{"formula": "the second transition state in the aqueous cleavage of the Cd-Te bond of Cd(OH)(H2O)2-TeH (a cluster model of CdTe) by HCl", "case": "3 further explicit waters, etchant at 1 mol/L, its parts already together, a path on which the metal first binds the new group; at this point: Cd-Te breaks", "xc": "ωB97M-V/SMD//B3LYP-D4", "Cd-Te Wiberg bond order (bond to the leaving group)": 0.05, "IAO net charge q(Cd) of the central atom [e]": 1.52, "IAO charge on the leaving Te [e]": -0.73}